DFT results

crystal, system, functional, smallest adsorbate–inhibitor H–H separation [Å], elevation of the precursor's Hf above the highest non-hydrogen atom of the undisturbed layer [Å], net Bader charge of the adsorbed molecule [e]
bare Ru(0001), "tetrakis(dimethylamido)hafnium adsorbed on a full inhibitor layer of butanoic acid (bound by nPrCOOH → C4H7O2* + ½ H2; 6.3 per nm²), 1.57 nm² cell", r2SCAN+rVV10, 2.13, 3.9, 0.01